Calculated properties

compound	system	theory	remark	E_A (Arrhenius) for volatile product desorption at 250 °C [eV]	log10 k_des (k_des in s⁻¹) for the gaseous product at 250 °C
amorphous Si2N2O with 1.7 NH2, 3.4 OH and 3.4 NH per nm²	reaction NH2* + aniline → NHPh* + NH3, 1.18 nm² cell, gas at 10 Pa	transition-state theory on ωB97M-V//r2SCAN+rVV10	not checked against measurements; its edge-sharing tetrahedra may be unusually reactive; one patch of a glass that a learned potential made; the slab has a lower form	0.29	12.1